Computed values

When B at the Σ7(321)[-111] symmetric tilt GB in bcc W (solute in interstitial positions, 5.32 per nm² of boundary area) is calculated with r2SCAN meta-GGA (remark: the solute changed the boundary's structure), the shortest B-W distance is 2.24 Å, the shortest B-B distance is 2.74 Å, the Bader charge of the B solute is -0.91 e and the expansion normal to the boundary, relative to the clean one is 0.23 Å.